Computed values

formula; symmetry; system; theory; result
Pb2Fe2O5; Pbcn; -; r²SCAN; "shear modulus 11 GPa; Young's modulus 24 GPa"
CoAl3O6; R32; no spin; r²SCAN; volume 8.5 Å³/atom
Cu2CdO2; I41/amd; -; r2SCAN+U+rVV10; net moment 0.00 μB/atom
Sc4C3; R-3m; -; r²SCAN; "density 3.53 g/cm³; energy above competing phases 124 meV/atom; cohesive energy 6.08 eV/atom"